DFT results

HSE06 ΔSCF on r2SCAN geometries run on a-InGaZnO4 (low density, 5.53 g/cc), O atom (neighbours Ga at 1.83 Å (which has 4 O), Zn at 1.96 Å (4 O), In at 2.06 Å (5 O)), defect-free quenched configuration #4 (remark: not checked against measurements; a learned potential made the glass) finished: core-level O 1s binding-energy shift (relative to its element's mean in the defect-free film) = -0.25 eV